Computed values

compound  case  method  remark  result
SiH2I2_ad on the CoSi(100) facet terminated by both Co and Si and already bearing CO at a surface density of 3.4 nm⁻²  cell cross-section 1.17 nm^2  rev-vdW-DF2  an adsorbed state may be short-lived  shortest Si–Co bond length between adsorbate and surface 2.22 Å; shortest H–Co bond length between adsorbate and surface 1.53 Å; shortest I–Co bond length between adsorbate and surface 2.57 Å; maximum I-Si bond length within the adsorbate 2.71 Å; maximum Si-H bond length within the adsorbate 1.87 Å
SiH3 adsorbed on Si-terminated CoSi2(111) precovered with 5.4 Co per nm²  1.12 nm² cell  rev-vdW-DF2  -  shortest Si–Co bond length between adsorbate and surface 2.29 Å; shortest silicon-silicon bond from adsorbate to surface 2.75 Å; shortest H–Co bond length between adsorbate and surface 1.69 Å; maximum Si-H bond length within the adsorbate 1.64 Å